When a neutral vacancy on the Al sublattice (VAl) (site 7 of 7) in Al<sub>11</sub>NiTi<sub>4</sub> (P4mm, #99) (periodic cell with 32 atoms) is calculated with GGA-PBE, the average outward relaxation of the first-neighbor shell around the defect is -0.031 Å and the max. displacement of host atoms is 0.077 Å.